Computed values

β-Si3N4(0001) with 6.0 NH2 and 6.0 NH per nm², N atom (in C4H14N3Ti; bonded to 2 H and Ti; donating an H bond to N) of the adsorbed product of the step N-Ti(NMe2)3* + NH3 → N-Ti(NH2)(NMe2)2* + HNMe2 (earlier: Ti(NMe2)4 binds at N-H and loses NMe2 as HNMe2), coverage 0.67 per nm²
functional: PBEsol ΔSCF on r2SCAN+rVV10 geometries
remark: not checked against measurements; the product may have lower forms
N 1s binding energy shift relative to N bonded to 3 H in gas-phase NH3: -3.87 eV